DFT results

Calculations on the reaction Ge-Se + H2 → Ge-H + H-Se of one molecule with one Ge-Se bond in vitreous GeSe (one representative reaction site, 2.38 Å bond, target Ge linked to 2 Se and 2 Ge, leaving-group Se linked to 2 Ge at 105° to that bond) with PBE0-D3(BJ) on r2SCAN+rVV10 geometries (remark: not checked against measurements; a learned potential made the glass) yield an insertion energy of the intact molecule from the gas phase to a site beside the bond in the empty glass of 0.53 eV. With r2SCAN on r2SCAN+rVV10 geometries, we obtain for the reaction Si-O + H2 → Si-H + H-O of one molecule with one Si-O bond in amorphous SiO2 (low density) (scission of one 1.64 Å bond chosen for its low-energy product, with 4 O around the attacked silicon and 2 Si subtending 134° at the leaving oxygen) (remark: not checked against measurements; the glass is a bond-switching model) an insertion energy of the intact molecule from the gas phase to a site beside the bond in the empty glass of -0.04 eV. With PBE0-D3(BJ) on r2SCAN+rVV10 geometries, we obtain for the reaction Si-N + H2 → Si-H + H-N of one molecule with one Si-N bond in a-SiCN:H with 21 at.% H (modeled as Si46N32C26H28) (one representative bond, d(Si–N) = 1.79 Å, forming ∠Si–N–Si = 115° and 124°, attacked Si bound to 4 N, leaving N to 3 Si) (remark: not checked against measurements; the glass is a bond-switching model; this glass's gap and easiest reactions may be those of defects) an insertion energy of the intact molecule from the gas phase to a site beside the bond in the empty glass of 0.36 eV. Calculations on the reaction Si-Si + H2S → Si-SH + H-Si of one molecule with one Si-Si bond in H12Si108 model of a-Si:H with 10% H (single site chosen for low TS energy: bond length 2.39 Å, attacked Si bound to 4 Si, leaving Si bound to 4 Si at 94°, 120° and 124° to the reacting bond) with r2SCAN+rVV10 (remark: not checked against measurements; a learned potential made the glass; some cells of the glass have a lower form) yield an insertion energy of the intact molecule from the gas phase to a site beside the bond in the empty glass of 0.01 eV. Calculations on the reaction Zn-O + NH3 → Zn-NH2 + H-O of one molecule with one Zn-O bond in vitreous ZnSnO3 (one scissile bond (1.92 Å, chosen for a low TS), attacked Zn center bound to 4 O, leaving-group O to 2 Zn and 1 Sn at 123° and 125° to the scissile bond) with rev-vdW-DF2 on r2SCAN+rVV10 geometries (remark: not checked against measurements; a learned potential made the glass; other bonds change too; the search is unsure in glasses with a metal) yield an insertion energy of the intact molecule from the gas phase to a site beside the bond in the empty glass of 0.32 eV. With PBE0-D3(BJ) on r2SCAN+rVV10 geometries, we obtain for the reaction Si-CH3 + CH3OH → Si-OCH3 + CH4 of one molecule with one Si-CH3 bond in porous organosilicate glass (SiCOH) with a CH3:Si ratio of 2:3 (Si27C18O45H54 model) (for one 1.84 Å Si–C bond selected for low transition-state energy, attacked Si coordinated by 3 O and 1 C, leaving C by 3 H and 1 Si, at 111°, 111° and 112° to the breaking bond) (remark: not checked against measurements; the glass is a bond-switching model) an insertion energy of the intact molecule from the gas phase to a site beside the bond in the empty glass of -0.57 eV. Calculations on the reaction Ta-N + CH3OH → Ta-OCH3 + H-N of one molecule with one Ta-N bond in vitreous Ta3N5 (single reaction site picked for a low TS: breaking bond 1.98 Å, first shell of attacked Ta 5 N, first shell of leaving N 3 Ta, angles to the bond at leaving atom 95° and 159°) with rev-vdW-DF2 on r2SCAN+rVV10 geometries (remark: not checked against measurements; a learned potential made the glass; other bonds change too; the search is unsure in glasses with a metal) yield an insertion energy of the intact molecule from the gas phase to a site beside the bond in the empty glass of 0.74 eV. With r2SCAN on r2SCAN+rVV10 geometries, we obtain for the reaction Al-N + H2S → Al-SH + H-N of one molecule with one Al-N bond in vitreous AlN (at one 1.81 Å bond picked for a low transition state and for a low product, with the attacked Al bonded to 4 N, and the leaving N to 4 Al at angles of 86°, 109° and 126° to the bond) (remark: not checked against measurements; a learned potential made the glass; other bonds change too; the search is unsure in glasses with a metal) an insertion energy of the intact molecule from the gas phase to a site beside the bond in the empty glass of 1.70 eV. With r2SCAN on r2SCAN+rVV10 geometries, we obtain for the reaction Si-O + HBr → Si-Br + H-O of one molecule with one Si-O bond in amorphous SiO_x (x = 1.75) in a supercell of composition Si40O70 (one Si–O–Si linkage of 129° picked for low TS energy, reacting bond 1.63 Å, with 3 O and 1 Si on the attacked Si and 2 Si on the leaving O) (remark: not checked against measurements; the glass is a bond-switching model) an insertion energy of the intact molecule from the gas phase to a site beside the bond in the empty glass of -0.11 eV. With PBE0-D3(BJ) on r2SCAN+rVV10 geometries, we obtain for the reaction Ga-O + NH3 → Ga-NH2 + H-O of one molecule with one Ga-O bond in amorphous Ga2O3 (at one 2.01 Å bond picked as typical, with the attacked Ga bonded to 6 O, and the leaving O to 3 Ga at angles of 112° and 136° to the bond) (remark: not checked against measurements; a learned potential made the glass; other bonds change too; the search is unsure in glasses with a metal; includes a lasting rearrangement of the glass) an insertion energy of the intact molecule from the gas phase to a site beside the bond in the empty glass of 1.04 eV. Calculations on the reaction Zr-O + H2S → Zr-SH + H-O of one molecule with one Zr-O bond in vitreous ZrO2 (one 2.23 Å bond, chosen for its low-lying saddle point, between the attacked Zr (bonded to 6 O) and the leaving O (bonded to 4 Zr, at 96°, 100° and 121° to the bond)) with PBE0-D3(BJ) on r2SCAN+rVV10 geometries (remark: not checked against measurements; a learned potential made the glass; other bonds change too; the search is unsure in glasses with a metal) yield an insertion energy of the intact molecule from the gas phase to a site beside the bond in the empty glass of 0.67 eV. With r2SCAN+rVV10, we obtain for the reaction Si-O + HBr → Si-Br + H-O of one molecule with one Si-O bond in amorphous SiO2 with one OH group to six Si (modelled as Si36O75H6) (at one 1.59 Å bond picked as typical, with the attacked Si bonded to 4 O, and the leaving O to 2 Si at an angle of 172° to the bond) (remark: not checked against measurements; the glass is a bond-switching model) an insertion energy of the intact molecule from the gas phase to a site beside the bond in the empty glass of 0.46 eV. Calculations on the reaction Si-O + NH3 → Si-NH2 + H-O of one molecule with one Si-O bond in amorphous Y2Si2O7 (at one 1.64 Å bond picked as typical, with the attacked Si bonded to 4 O, and the leaving O to 1 Si and 2 Y at angles of 121° and 128° to the bond) with PBE0-D3(BJ) on r2SCAN+rVV10 geometries (remark: not checked against measurements; a learned potential made the glass; other bonds change too; the search is unsure in glasses with a metal) yield an insertion energy of the intact molecule from the gas phase to a site beside the bond in the empty glass of -0.04 eV. With rev-vdW-DF2 on r2SCAN+rVV10 geometries, we obtain for the reaction B-O + H2S → B-SH + H-O of one molecule with one B-O bond in BPSG (Si28B6P4O75 model, Si:B:P = 14:3:2) (attack on B with 3 O ligands, at one bond of length 1.37 Å selected for a low TS, leaving O attached to 1 B and 1 Si at 118° relative to the bond) (remark: not checked against measurements; the glass is a bond-switching model) an insertion energy of the intact molecule from the gas phase to a site beside the bond in the empty glass of -0.46 eV. With r2SCAN on r2SCAN+rVV10 geometries, we obtain for the reaction W-O + HCl → W-Cl + H-O of one molecule with one W-O bond in vitreous WO3 (at one 1.7 Å bond picked for a low transition state, with the attacked W bonded to 5 O, and the leaving O to 1 W) (remark: not checked against measurements; a learned potential made the glass; its cells are open ones, with large voids; the search is unsure in glasses with a metal) an insertion energy of the intact molecule from the gas phase to a site beside the bond in the empty glass of -0.22 eV. Calculations on the reaction Si-O + H2S → Si-SH + H-O of one molecule with one Si-O bond in a-SiOC (9 at.% C, H-free, Si42C10O64 supercell) (one representative site, d(Si–O) = 1.66 Å, ∠Si–O–Si = 129°, attacked Si bound to 3 O + 1 C, leaving O to 2 Si) with r2SCAN+rVV10 (remark: not checked against measurements; the glass is a bond-switching model) yield an insertion energy of the intact molecule from the gas phase to a site beside the bond in the empty glass of -0.44 eV. With PBE0-D3(BJ) on r2SCAN+rVV10 geometries, we obtain for the reaction Te-O + NH3 → Te-NH2 + H-O of one molecule with one Te-O bond in vitreous TeO2 (scission of one 2.12 Å bond chosen for its low-energy product, with 4 O around the attacked tellurium and 2 Te subtending 141° at the leaving oxygen) (remark: not checked against measurements; a learned potential made the glass; other bonds change too) an insertion energy of the intact molecule from the gas phase to a site beside the bond in the empty glass of 1.07 eV. With r2SCAN on r2SCAN+rVV10 geometries, we obtain for the reaction Sr-O + H2 → Sr-H + H-O of one molecule with one Sr-O bond in vitreous SrTiO3 (attack at Sr in 7-fold O coordination, breaking a typical 2.59 Å bond to O, which has 1 Ti and 3 Sr nearest neighbors and bond angles of 89°, 97° and 110° with that bond) (remark: not checked against measurements; a learned potential made the glass; other bonds change too; the search is unsure in glasses with a metal) an insertion energy of the intact molecule from the gas phase to a site beside the bond in the empty glass of 0.58 eV. Calculations on the reaction Al-O + NH3 → Al-NH2 + H-O of one molecule with one Al-O bond in vitreous LaAlO3 (at a single typical bond 1.81 Å long, where the attacked aluminum has 4 Al–O bonds and the leaving oxygen has 2 O–Al and 2 O–La bonds, the reacting one at 94°, 97° and 158° to the others) with rev-vdW-DF2 on r2SCAN+rVV10 geometries (remark: not checked against measurements; a learned potential made the glass; other bonds change too; the search is unsure in glasses with a metal) yield an insertion energy of the intact molecule from the gas phase to a site beside the bond in the empty glass of 0.66 eV. With rev-vdW-DF2 on r2SCAN+rVV10 geometries, we obtain for the reaction Al-N + H2 → Al-H + H-N of one molecule with one Al-N bond in vitreous Al3O3N (single typical site, bond length 1.89 Å, target Al coordination: 1 O and 3 N, leaving N coordination: 4 Al, angles to the bond at N: 82°, 88°, 114°) (remark: not checked against measurements; a learned potential made the glass; the search is unsure in glasses with a metal) an insertion energy of the intact molecule from the gas phase to a site beside the bond in the empty glass of 2.07 eV. Calculations on the reaction Si-O + HBr → Si-Br + H-O of one molecule with one Si-O bond in amorphous organosilicate dielectric (SiCOH) averaging 0.33 methyl groups per silicon atom (simulated as Si30C10O55H30) (representative scissile bond of 1.61 Å, attacked Si center 4-fold coordinated by O, departing O 2-fold by Si with a bond angle of 138°) with PBE0-D3(BJ) on r2SCAN+rVV10 geometries (remark: not checked against measurements; the glass is a bond-switching model) yield an insertion energy of the intact molecule from the gas phase to a site beside the bond in the empty glass of -0.48 eV. With PBE0-D3(BJ) on r2SCAN+rVV10 geometries, we obtain for the reaction As-Se + NH3 → As-NH2 + H-Se of one molecule with one As-Se bond in vitreous As2Se3 (one site chosen for a low-lying TS, d(As–Se) = 2.46 Å, ∠As–Se–As = 91°, 3 Se on the attacked As, 2 As on the leaving Se) (remark: not checked against measurements; a learned potential made the glass) an insertion energy of the intact molecule from the gas phase to a site beside the bond in the empty glass of -0.36 eV. With r2SCAN+rVV10, we obtain for the reaction Si-O + CH3OH → Si-OCH3 + H-O of one molecule with one Si-O bond in amorphous SiOCN with 11 at.% H (Si40O40N18C10H14 model) (one representative site, d(Si–O) = 1.62 Å, ∠Si–O–Si = 130°, attacked Si bound to 2 O + 2 N, leaving O to 2 Si) (remark: not checked against measurements; the glass is a bond-switching model) an insertion energy of the intact molecule from the gas phase to a site beside the bond in the empty glass of -0.24 eV. With r2SCAN on r2SCAN+rVV10 geometries, we obtain for the reaction La-O + H2 → La-H + H-O of one molecule with one La-O bond in amorphous La2O3 (at one 2.41 Å bond picked as typical, with the attacked La bonded to 7 O, and the leaving O to 3 La at angles of 104° and 122° to the bond) (remark: not checked against measurements; a learned potential made the glass; other bonds change too; the search is unsure in glasses with a metal; includes a lasting rearrangement of the glass) an insertion energy of the intact molecule from the gas phase to a site beside the bond in the empty glass of 0.62 eV.